First-principles data

(110)-oriented NaS2 surface (I-42d), 6.9 Å thick film
functional: optB88-vdW
ionization potential (IP): 5.3 eV

(110)-oriented CuTe surface (Fm-3m), 5.7 Å thick film
functional: DFT-LDA
DOS within ~0.2 eV of EF: 0.741 states/eV per atom

HgTe (F-43m), Sb substituting for Te, 25% Sb
functional: DFT (PBE)
a: 6.628 angstrom
average of the 4 shortest interatomic distances from the doping site: 2.789 angstrom
relative change in volume per atom: -1.284 %

MoWO6 (P4mm)
functional: PW91
theoretical band gap: 0.2 eV

CuAl3 (P-3m1), substitutional Ge impurity at the Al site (Ge_Al) (next to 9 Al and 3 Cu), substitution level 1/27
functional: DFT (PBEsol)
a: 2.804 angstrom
c lattice constant: 8.700 angstrom
average of the 12 shortest interatomic distances from the doping site: 2.781 angstrom
relative change in volume per atom: 0.303 %

(100)-oriented ferroelectric orthorhombic ZrO2 surface, 13.3 Å thick film
functional: DFT (PBEsol)
ionization potential (IP): 7.2 eV

(11-20)-oriented GaAlPAs surface (P3m1), 5.9 Å thick film
functional: HSE06@PBE
theoretical band gap: 1.7 eV

(11-20)-oriented WSiC2 surface (R3m), 6.2 Å thick film
functional: WC
remark: doubtful: it includes the strain energy of another functional's geometry
surface energy σ: 2.3 J m-2

(11-20)-oriented Cd5S3Se2 surface (R3m), 6.3 Å thick film
functional: DFT (PBEsol)
theoretical Eg (direct): 1.609 eV

(110)-oriented Si surface (Ia-3), d_slab = 7.1 Å, hydrogen termination
functional: RPBE
ionization potential (IP): 4.7 eV

C15 Mg2Pr
functional: DFT (PBE)
remark: doubtful
DOS within ~0.4 eV of EF: 2.311 states/eV per atom
spin polarization near the Fermi level: 61.20 %

(100)-oriented TiNiSi2 surface (Pmn21), 5.7 Å thick film
functional: DFT (PBEsol)
⟨dNN⟩: 2.397 angstrom
film thickness measured between the outermost atomic centers: 4.080 angstrom
shortest interatomic distance: 2.292 angstrom

MgCd2Zn2Te5 (Cm), neutral missing Zn atom (v_Zn) (site 1 of 2), 30-atom supercell, referenced to the pure elements
functional: DFT (PBEsol)
remark: doubtful
E_f: 2.4 eV

GaAl5PSb2As3 (Pm)
functional: DFT (PBE)
hole eff. mass (directional harmonic avg.): 0.181 m₀
mixing enthalpy with respect to Pm GaAl5PAs5 and Pm GaAl5PSb5: 25.75 meV per atom

SnSi4C5 (P3m1), neutral Si vacancy (site 2 of 4), 30-atom cell
functional: DFT (PBE)
remark: doubtful: the moment doesn't fit the electron count, so bands are partly filled on this k-mesh
net spin magnetization integrated over the cell: 1.604 μB
maximum site-projected spin moment: 0.291 μB

Co2GeS2Se (P21)
functional: DFT (PBE)
remark: doubtful: it includes the strain energy of another functional's geometry
E_form: -0.3 eV atom⁻¹

BiSbTe3 (P2/m), nanosheet, number of layers: 1
functional: PBE+D3(BJ)
ionization potential (IP): 5.1 eV

Sb2STe2 (R3m), nanosheet, 3-layer
functional: MACE-MPA-0+D3(BJ) (machine-learned potential)
cleavage energy: 0.5 J m-2

PdPt3Ge2Si2 (Pm)
functional: MACE-MPA-0 (machine-learned potential)
polycrystalline shear wave velocity: 2.117 km/s
Debye temperature (elastic): 281.8 K

Ni4AgCuSn2 (P4/mmm)
functional: DFT (PBE)
compression modulus: 140 GPa

CaZrO3 (I4/mcm)
functional: DFT-LDA
effective mass of electrons: 0.87 m₀

NaCl-type HfC
functional: SevenNet-l3i5 (machine-learned potential)
compression modulus: 242 GPa
lab value: bulk modulus 242 GPa (B1 NaCl, 298 K)

InGaAl2N4 (Pm)
functional: MACE-MPA-0 (machine-learned potential)
volume: 12 Å3/atom

Li2ZnCdP2 (P-4m2)
functional: PET-OMat-S (machine-learned potential)
compression modulus: 56 GPa